Simulation summary

Calculations on an O atom (bonded to 1 In and 2 Ga; 3.39 Å from the defect) at interstitial H (charge -1; as H on metal; nearest metals In at 1.7 Å, Ga at 1.9 Å, Ga at 2.9 Å, In at 3.4 Å and In at 3.5 Å) in glassy InGaZnO<sub>4</sub> with r²SCAN (remark: not checked against measurements; a learned potential made the glass; usually not the lowest form at this charge; without the cell's charged background, about 0.2 eV higher per unit of positive charge; with the core hole its sign may differ) yield an O 1s binding energy shift in the initial-state approximation, relative to the O mean in the pristine film of -0.64 eV and an initial-state O 1s core-level shift (CLS) from the same atom's binding energy in the pristine structure of -0.09 eV.
Calculations on the reaction Hf-O + CH3OH → Hf-OCH3 + H-O of one molecule with one Hf-O bond in amorphous HfO2 (at one 2.2 Å bond picked as typical, with the attacked Hf bonded to 8 O, and the leaving O to 3 Hf at angles of 103° and 144° to the bond) with r2SCAN on r2SCAN+rVV10 geometries (remark: barely checked against measurements; a learned potential made the glass; other bonds change too; probably about 0.2 eV too low, to judge by coupled cluster on molecules; the search is unsure in glasses with a metal; includes the molecule's move from another atom, where it may react more easily; the attacked bond doesn't fully break) yield a reaction barrier measured from the molecule's most stable state beside the bond of 2.06 eV.
Calculations on F on O's site next to Ge on Si's site in α-quartz SiO2 [P3221] (charge 0, spin 1/2, about C1 symmetry, nucleus: Si with 4 O at 1.61 to 1.62 Å, 2.98 Å from the atom with the most spin) with HSE06 yield an atomic spin population (Voronoi partitioning) of 0.002 electrons and a N<sub>d</sub>↑ − N<sub>d</sub>↓ in the atom's PAW sphere of 0.001 electrons.
Calculations on the Ti-C pair (Ti on Mo's site and interstitial C) in Mo [Im-3m] (108-site supercell, 1.93 Å apart, sharing 4 host neighbours, C beside 5 Mo) with PBEsol on rescaled r2SCAN geometries (remark: not checked against measurements; the interaction reaches far, so further shells and periodic images may matter) yield an E<sub>b</sub> (positive if bound) of 0.272 eV.
With RPBE//rev-vdW-DF2, we obtain for the reaction HCO* → CO* + H* on Si-terminated tetragonal MoSi2(112) an activation barrier relative to the adsorbed reactant of 0.85 eV.
With GGA-PBEsol, we obtain for the band of the antisymmetric Si-Cl stretch of Cl bonded to Si (one mode per cell) at the reacting site after the step SiHCl3(g) → SiHCl2* + Cl* (at two bonded surface atoms (bare Si and bare Si)) on otherwise H-covered Si(110) (1.3 nm² cell) (remark: the product may have lower forms) a harmonic frequency of 552 1/cm.
Calculations on the surface reaction CH<sub>2</sub>C(C)CO_ads → CH<sub>2</sub>CC_ads + CO_ads over Ru(10-15) with rev-vdW-DF2 (remark: this method missed its lab check) yield an activation barrier relative to the adsorbed reactant of 0.16 eV.